Measurements on ZnSe (F-43m) find a thermal conductivity of 0.19 W/(cm K) (300 K, lattice part). Within r2SCAN, ZnSe in R3m (at 300 K) is found to have a lattice contribution to the thermal conductivity of 15 W m-1 K-1, a lattice thermal conductivity κ_pure of isotopically pure material of 16 W m-1 K-1, a κ_lat (grain size 100 nm) of 7.1 W m-1 K-1, a lattice thermal diffusivity (D_lat) of 8.8 mm²/s, a heat capacity at constant volume (Cv) of 1.73 MJ/(m³ K) and a heat-capacity-weighted anharmonic phonon linewidth as a percentage of frequency of 0.92.

AlC2KO6 in R-3 (absolute temperature 600 K) was studied in r2SCAN, where its lattice contribution to the thermal conductivity equals 2.7 W m-1 K-1, its lattice thermal conductivity κ_pure of isotopically pure material equals 2.7 W m-1 K-1, its κ_lat (grain size 100 nm) equals 2.4 W m-1 K-1, its lattice thermal diffusivity (D_lat) equals 0.92 mm²/s, its heat capacity at constant volume (Cv) equals 2.97 MJ/(m³ K) and its heat-capacity-weighted anharmonic phonon linewidth as a percentage of frequency equals 4.2.